Calculated properties

monoclinic TiO / r²SCAN / ρ_calc 4.95 g/cm3 / energy above the convex hull of competing phases 55 meV per atom / atomization energy per atom 6.51 eV atom⁻¹ / density of states at the Fermi level 0.12 per eV per atom [experiment: density = 4.93 g/cm³ (α, monoclinic, theoretical density); TiO (phase not stated): cohesive energy = 6.44 eV per atom]
HoThNi2 [Amm2] / r²SCAN / ρ_calc 10.52 g/cm3 / energy above the convex hull of competing phases -17 meV per atom / density of states at the Fermi level 0.94 per eV per atom
Sc₂InS [P6₃/mmc] / r2SCAN+rVV10 / ρ_calc 4.74 g/cm3 / energy above the convex hull of competing phases 19 meV per atom / atomization energy per atom 4.89 eV atom⁻¹ / density of states at the Fermi level 0.50 per eV per atom
CaGe₃S₄ [Pm] / r2SCAN+rVV10 / ρ_calc 3.88 g/cm3 / energy above the convex hull of competing phases 72 meV per atom / atomization energy per atom 4.12 eV atom⁻¹